DFT results

- H-covered Si(001)-2×1, reaction Si3H8(g) + H* → SiH3* + Si2H6(g) (exchange with a surface group; the molecule's Si atom gives one of its own H atoms to the leaving group, and takes the surface's) at a surface Si atom, 2.36 nm² surface cell: ωB97M-V//r2SCAN+rVV10 with a CCSD(T) cluster correction (remark: not checked against measurements) reactant adsorption energy (negative if bound) -0.58 eV, reaction energy from separated reactants to separated products -0.27 eV, reaction energy from separated reactants to adsorbed products, before desorption -0.64 eV, desorption energy of the gas-phase product 0.36 eV
- amorphous SiO2 with an OH coverage of 4.1 nm⁻², etch step (*O)2Si(OH)2 + HF(g) → (*O)SiF(OH)2 + *OH (HF breaking the Si-O back bond), initial first coordination shell of one Si: four O neighbors at 1.60, 1.63, 1.64, 1.64 Å, in-plane cell area 1.45 nm²: rev-vdW-DF2//r2SCAN+rVV10 (remark: not checked against measurements; one patch of a glass that a learned potential made; one site of one small amorphous model; the surface is metastable, as it has a lower form) reactant adsorption energy before reaction (negative means binding) -0.58 eV